DFT results

Formula  Symmetry  Functional  Remark  Result
B₂PN  I4̄2d, #122  r²SCANh  -  enthalpy of formation -0.47 eV atom⁻¹
BeFeAlO₄  Imma, #74  r²SCAN+U  -  site magnetic moment (max.) 3.97 Bohr magnetons; μ0M 0.00 T; energy of the lowest non-ferromagnetic order relative to the ferromagnetic state -15 meV per magnetic atom
MnFeF₆  P2₁/c, #14  r²SCAN+U  -  theoretical bandgap 1.35 eV
CsSnI₂Cl  Cm, #8  r2SCAN  -  density 4.04 g/cc; energy relative to competing phases 24 meV/atom; cohesive energy of the solid 2.79 eV atom⁻¹
MnSn3Se4  R3  r2SCAN  -  volume 27.2 A^3/atom
Ag₂CoF₅  C2/c, #15  r2SCAN  -  density 5.72 g/cc; energy relative to competing phases -5 meV/atom; cohesive energy of the solid 3.57 eV atom⁻¹
Cs₄Sb₂Br₃Cl₉  Cmm2, #35  HSEsol  -  enthalpy of formation -1.43 eV atom⁻¹
clinopyroxene MnGeO₃  -  r²SCAN+U+rVV10  -  theoretical minimum vertical gap between the valence and conduction bands 1.76 eV
Ac₄Te₅S  P2₁/m, #11  r²SCAN+rVV10  -  density 7.23 g/cc; cohesive energy of the solid 5.08 eV atom⁻¹
PbAl₂Te₄  I4̄, #82  r²SCAN+rVV10  -  magnetic moment per atom 0.00 μB/atom
V₃Re  Fm3̄m, #225  r2SCAN  the magnetic order is undecided  magnetic moment per atom 0.04 μB/atom
Ta₅OsSi₂  I4/mcm, #140  PBE  -  magnetic moment per atom 0.00 μB/atom